AgHg3InS4Te [P1] was studied in r2SCAN+rVV10, where its K_0 equals 54 GPa.
Sr2Si5N8 [Pnma] was studied in r2SCAN+U ΔSCF, scaled to measurement, where its predicted lowest Ce³⁺ 4f → 5d excitation energy equals 2.82 eV.
Within DFT-r2SCAN, Fe2Mn6V7 [P4/mmm] is found to have a ρ_calc of 6.77 g/cm3, an E_compound − E_competing phases of 12 meV per atom, a cohesive energy of the solid of 4.29 eV per atom and a D(E_F) of 0.53 per eV per atom.
Lu2N [P6_3/mmc] was studied in DFT-r2SCAN, where its volume equals 18.7 A^3/atom.
BiNaTe2 [R-3m] was studied in r2SCAN+rVV10, where its K_0 equals 32 GPa.
N3NdW [R3c] was studied in MS2, where its enthalpy of formation equals -0.97 eV per atom.
The (100) surface of Os4TlSb12 [Im-3] (slab: large) was studied in RPBE, where its E_ads of OH (RPBE) equals 0.12 eV, its E_ads of OOH (RPBE) equals 3.22 eV and its OH adsorption energy minus OOH adsorption energy using the RPBE functional equals -3.1 eV.
Within DFT-r2SCAN, Ga2Os2Zn [I4/mmm] (remark: the magnetic order is undecided) is found to have a magnetic moment per atom of 0.03 μB per atom.
A (001)-oriented surface of LiSi6W3 [P4/nmm] was studied in r2SCAN+rVV10, where its E_vac − E_F equals 3.20 eV.
Within r2SCAN+rVV10, F12HgSb2 [R-3] is found to have a magnetic moment per atom of 0.00 μB per atom.
BrC8Sc6Ta3 [P-3m1] was studied in r2SCAN, for its lowest face, where its work function equals 4.31 eV.
ordered LaGa0.5Al0.5N2 [I-4] was studied in DFT-HSE06, where its calculated direct band gap equals 3.32 eV and its bandgap calculated with spin–orbit coupling (SOC) equals 3.18 eV.